First-principles data

alpha-Ti in P6_3/mmc, He(i) migration, path: the lowest for long-range travel by RPBE (remark: a rival form or path lies close; the same calculation in PBEsol missed its lab check) -> lowest principal component of the activation elastic dipole tensor, transition state minus the orientation average of the ground state (positive if the crystal expands) -0.8 eV, intermediate principal value of the saddle-point elastic dipole tensor relative to the orientation-averaged ground state (positive = expansive) 0.0 eV, highest principal value of the activation elastic dipole tensor (saddle point minus orientation-averaged ground state, positive for expansion) 1.7 eV
sinoite (Si2N2O), He(i) migration, path: the lowest for long-range travel along one line, charge 0 by DFT-HSE06 (remark: not checked against measurements) -> lowest principal component of the activation elastic dipole tensor, transition state minus the orientation average of the ground state (positive if the crystal expands) -0.6 eV, intermediate principal value of the saddle-point elastic dipole tensor relative to the orientation-averaged ground state (positive = expansive) 0.1 eV, highest principal value of the activation elastic dipole tensor (saddle point minus orientation-averaged ground state, positive for expansion) 3.0 eV
alpha-quartz GeO2 in P3121, Ar migration by the interstitial mechanism, path: the lowest for long-range travel along one line, charge 0 by DFT-HSE06 (remark: not checked against measurements) -> lowest principal component of the activation elastic dipole tensor, transition state minus the orientation average of the ground state (positive if the crystal expands) -5.6 eV, intermediate principal value of the saddle-point elastic dipole tensor relative to the orientation-averaged ground state (positive = expansive) 1.3 eV, highest principal value of the activation elastic dipole tensor (saddle point minus orientation-averaged ground state, positive for expansion) 5.5 eV